1. NiScSn in P-62m, (10-10) slab, 18.5 Å thin film: HSE06 hybrid DFT work function 3.68 eV
2. VNi in P4/nmm, (001) surface, 10.8 Å film: r²SCAN+rVV10 work function 3.86 eV
3. Au$_4$Cu in I4/mmm, (101) slab, 5.7 Å thin film: DFT (PBEsol) work function 5.09 eV
4. Cr2O3, (010) film, about 8 Å thick, with Mn for the outermost Cr: r2SCAN meta-GGA work function 4.55 eV
5. InTi$_3$ in Pm-3m, (111) slab, 11.9 Å thin film: HSE03 work function 4.33 eV
6. AgAl$_3$ in P4/nmm, (100) slab, 10.1 Å thin film: r2SCAN meta-GGA work function 4.21 eV
7. Hf4NbC5 in I4/m, (100) surface, 3.6 Å film: DFT (PBEsol) work function 3.84 eV
8. AsMn$_2$Sb in P-6m2, (11-20) slab, 3.7 Å thin film: v2-sregTM work function 4.65 eV
9. NY$_3$Zn in Cmcm, (100) slab, 5.3 Å thin film: r2SCAN meta-GGA work function 2.60 eV
10. As$_2$TiZr in P6$_3$mc, (11-20) slab, 9.2 Å thin film: HSE06 hybrid DFT work function 4.06 eV
11. AsC$_2$GaTi$_4$ in P-6m2, (11-20) slab, 6.2 Å thin film: DFT (PBEsol) work function 3.60 eV
12. Nb5In in P4/mmm, (101) surface, 9.6 Å film: DFT-LDA work function 3.86 eV
13. CoCu$_4$Ni$_3$ in R3m, (11-20) slab, 6.2 Å thin film: DFT (PBEsol) work function 4.61 eV
14. CuPdSc in Cmcm, (100) slab, 4.2 Å thin film: r2SCAN meta-GGA work function 4.10 eV
15. La$_2$Pd$_2$Te in P4/mbm, (100) slab, 3.9 Å thin film: mBEEF work function 3.44 eV
16. Lu$_2$Pt in Pnma, (010) slab, 6.9 Å thin film: r²SCAN+SOC work function 3.41 eV
17. CaAg2ZnF8 in C2/m, (010) surface, 10.3 Å film: HSE06 hybrid DFT work function 7.68 eV
18. Hf$_2$Sb in I4/mmm, (001) slab, 18.9 Å thin film: r2SCAN meta-GGA work function 4.16 eV
19. rutile O$_2$Ru, (110) slab, 15.8 Å thin film: SCAN+rVV10 work function 5.55 eV; vs expt.: O2Ru (P42/mnm): work function 5 eV
20. Cu$_3$NiPt in Imm2, (110) slab, 4.2 Å thin film: DFT (PBEsol) work function 5.27 eV
21. Sc2Te, (100) film, about 8 Å thick: DFT (PBEsol) work function 3.57 eV
22. Zr4PtCu in P4/mmm, (110) surface, 4.6 Å film: optB88-vdW work function 4.04 eV
23. Nb$_2$Ru in P-3m1, (11-20) slab, 6.7 Å thin film: vdW-DF2 work function 4.26 eV
24. Mg6MnGa2 in P-62m, (10-10) surface, 13.9 Å film: vdW-DF-cx (remark: not the ground state) work function 3.88 eV